a Ga dangling bond (backed by three N) with added H near the interface of SiO2 on the polar faces of Al0.25Ga0.75N, 0.6 Å into the Al0.25Ga0.75N from interface 1, the metal face, (0001), of Al0.25Ga0.75N against SiO2 / DFT-r2SCAN (remark: one site in one model; a lower structure may be missing; not checked against measurements) / dissociation energy to interstitial H 4.8 Å inside the Al0.25Ga0.75N, Fermi level at the middle of the Al0.25Ga0.75N band gap 1.10 eV / hydrogen binding energy (> 0 if bound) relative to the interstitial 4.8 Å within Al0.25Ga0.75N, E_F at the CBM of Al0.25Ga0.75N 2.37 eV